Simulation summary

Me-amd adsorbed on Al-terminated NiAl(100) (Me-amd: N,N'-dimethylacetamidinate) was studied in r²SCAN+rVV10//rev-vdW-DF2 (remark: the same calculation in rev-vdW-DF2 missed its lab check), where its E_form (ref. CH4(g), NH3(g), H2(g)) equals 2.07 eV.
An O atom (of a hydroxyl; neighbours Zn at 1.99 Å (which has 4 O), In at 2.17 Å (6 O), Ga at 2.27 Å (5 O); H at 0.982 Å; 0.98 Å from the defect) at interstitial H (charge +1; as a hydroxyl; nearest metals Zn at 2.3 Å, Ga at 2.6 Å, Ga at 2.7 Å, In at 2.9 Å and Zn at 2.9 Å) in amorphous indium gallium zinc oxide with an atomic ratio of In:Ga:Zn = 1:1:4 (broadening = 1 eV, energy calibrated to expt. ZnO peak) was studied in r²SCAN with half a core hole (remark: not checked against measurements; a learned potential made the glass), where its absolute height of the 1st of 2 peaks in the oxygen K-edge absorption spectrum equals 0.82 Mb and its O K-edge XANES peak height (absolute cross section, 2nd of 2 peaks) equals 1.43 Mb.